SrAu2ZnGa2 in P-3m1, No. 164; r2SCAN; Bader partial charge averaged over Sr sites 1.43 e; Bader partial charge averaged over Au sites -1.14 e; Bader partial charge averaged over Zn sites 0.45 e; Bader partial charge averaged over Ga sites 0.20 e